compound	space group	theory	remark	result
SbB$_3$O$_6$	C2, monoclinic	LDA	-	reciprocal of the direction-averaged inverse hole effective mass 2.209 m0
CdCaO$_2$	P3$_1$21, trigonal	r2SCAN+rVV10	doubtful	reciprocal of the direction-averaged inverse hole effective mass 3.653 m0
ZnHgS2	Pmn21	PBEsol+D3(BJ)	-	reciprocal of the direction-averaged inverse hole effective mass 0.503 m0; highest Γ-point phonon frequency of the simulation cell 325.7 cm^-1
SnZrHfBa$_3$O$_9$	P3m1, trigonal	mBJ	doubtful	reciprocal of the direction-averaged inverse hole effective mass 1.431 m0
PbIn$_2$I$_3$Cl$_3$	P1, triclinic	TASK	doubtful	reciprocal of the direction-averaged inverse hole effective mass 1.813 m0
LiNaRb$_2$Te$_2$	P-4m2, tetragonal	r2SCAN	doubtful	reciprocal of the direction-averaged inverse hole effective mass 0.978 m0
AlSr$_2$AsO$_6$	Fm-3m, cubic	r2SCAN	doubtful	reciprocal of the direction-averaged inverse hole effective mass 0.968 m0
CuC$_4$N$_3$	Ima2, orthorhombic	GAM	doubtful	reciprocal of the direction-averaged inverse hole effective mass 1.648 m0
Mg$_4$CsAs$_3$	P4/mmm, tetragonal	MS0	-	reciprocal of the direction-averaged inverse hole effective mass 1.059 m0
SnPbScI7	Cm	TASK	-	reciprocal of the direction-averaged inverse hole effective mass 1.278 m0
SrLi$_4$Sb$_2$	R-3m, rhombohedral	BEEF-vdW	-	reciprocal of the direction-averaged inverse hole effective mass 0.306 m0
ScRb$_3$Br$_6$	R-3, rhombohedral	r2SCAN	doubtful	reciprocal of the direction-averaged inverse hole effective mass 4.589 m0
CsLiCdS2	P3m1	LDA (VWN)	-	reciprocal of the direction-averaged inverse hole effective mass 0.668 m0
SrBaN6Cl2	Pm	r2SCAN	doubtful	reciprocal of the direction-averaged inverse hole effective mass 7.105 m0
cesium zirconium chloride	P-3m1, trigonal	HSE12+SOC	doubtful	reciprocal of the direction-averaged inverse hole effective mass 4.237 m0
Sr$_8$N$_4$Se	F-43m, cubic	PBEsol	-	reciprocal of the direction-averaged inverse hole effective mass 0.635 m0; VRH shear modulus G 6.94 GPa; Young's modulus (Voigt–Reuss–Hill average) 19.72 GPa; elastic constant C$_{11}$ 43.10 GPa; elastic constant C$_{12}$ 39.96 GPa; elastic constant C$_{44}$ 16.39 GPa
Li2MgGeSeS3	P1	PBEsol	doubtful	reciprocal of the direction-averaged inverse hole effective mass 0.703 m0
Ba2La2Cu2S4TeSe	Amm2	PBEsol+D3	doubtful	reciprocal of the direction-averaged inverse hole effective mass 0.683 m0
GaAlNSb	Cc	TM	doubtful	reciprocal of the direction-averaged inverse hole effective mass 1.541 m0
Sn$_4$Te$_2$S$_3$Se$_3$	P3m1, trigonal	r2SCAN+D3(BJ)	-	reciprocal of the direction-averaged inverse hole effective mass 0.540 m0
sodium hydrogen selenide	Ama2, orthorhombic	PBEsol	doubtful	reciprocal of the direction-averaged inverse hole effective mass 1.403 m0
Cs3AgBr4	Pm-3m	TASK	doubtful	reciprocal of the direction-averaged inverse hole effective mass 1.776 m0
AgCuCdGeS4	I-4	r2SCAN	-	reciprocal of the direction-averaged inverse hole effective mass 0.372 m0
CAl$_4$Cl$_6$O	R3m, rhombohedral	rVV10	doubtful	reciprocal of the direction-averaged inverse hole effective mass 1.581 m0